Compound  Space group  Method  Result
AsP3  Cm  r2SCAN+rVV10  mean Bader charge on arsenic atoms 0.21 e; mean Bader charge on phosphorus atoms -0.07 e
CuInF5  C2/c  r2SCAN+U  mean Bader charge on copper atoms 1.48 e; mean Bader charge on indium atoms 2.24 e; mean Bader charge on fluorine atoms -0.75 e
La5RuIn2  Pbam  r2SCAN  mean Bader charge on lanthanum atoms 1.09 e; mean Bader charge on ruthenium atoms -2.02 e; mean Bader charge on indium atoms -1.72 e
HfMo3Fe8  P3m1  r2SCAN  mean Bader charge on hafnium atoms 1.50 e; mean Bader charge on molybdenum atoms 0.19 e; mean Bader charge on iron atoms -0.26 e